Crystal; Space group; Functional; Remark; Result
KSr5Mn6O18; P63/mcm; r2SCAN; -; "max. atomic moment 2.32 μB; μ_0M_s 0.00 T; absolute DOS spin polarization at E_F 0.00 %; min(E_non-FM) − E_FM -77 meV per magnetic atom"
rhombohedral Mo12CrFe7O48; R3; r2SCAN+U; the magnetic order is undecided; "max. atomic moment 4.04 μB; μ_0M_s 0.12 T; min(E_non-FM) − E_FM -7 meV per magnetic atom"
cubic HfSc3C3; I4132; r2SCAN+rVV10; the magnetic order is undecided; "max. atomic moment 0.06 μB; μ_0M_s 0.11 T; absolute DOS spin polarization at E_F 2 %"
trigonal WV12Ta7S38; P3; r2SCAN; the magnetic order is undecided; "max. atomic moment 1.55 μB; μ_0M_s 0.24 T; absolute DOS spin polarization at E_F 92 %; min(E_non-FM) − E_FM -1 meV per magnetic atom"
monoclinic Pd2Mn3; P2/m; r2SCAN+rVV10; -; "max. atomic moment 4.09 μB; μ_0M_s 0.00 T; absolute DOS spin polarization at E_F 0.00 %"
orthorhombic W4Nb5CsSi18N36; Amm2; r2SCAN; the magnetic order is undecided; "max. atomic moment 0.20 μB; μ_0M_s 0.02 T; absolute DOS spin polarization at E_F 17 %; min(E_non-FM) − E_FM 0.0 meV per magnetic atom"
rhombohedral Ti6Fe6Zn11O32; R3; r2SCAN+U; -; "max. atomic moment 3.92 μB; μ_0M_s 0.00 T; min(E_non-FM) − E_FM -48 meV per magnetic atom"
tetragonal ordered Mg1.4Zn0.6NiO3; I4mm; HSE06; -; "max. atomic moment 1.68 μB; μ_0M_s 0.00 T"